Simulation summary

Ge8Si7Sn (Cm), -1.2% biaxial strain in the (100) plane by LDA (remark: doubtful: the gap is so narrow that the bands may be inverted) → mean electron mass 0.27 electron masses
Ag2FeO3Rb (Pnma) by r2SCAN → net moment 0.00 μB per atom
Cu2La (P6/mmm) by MACE-MPA-0 (machine-learned potential) → energy of formation -0.22 eV per atom
FeB-type titanium monosilicide (Pnma), at 2 GPa by LDA (VWN) → density of states within about 0.2 eV of the Fermi level 0.313 states/eV per atom